DFT results

- RbCdTlCl6 (P312), on the lattice of CsCdTlCl6: HSE lowest optical phonon at the zone centre (negative if imaginary) 38.16 cm⁻¹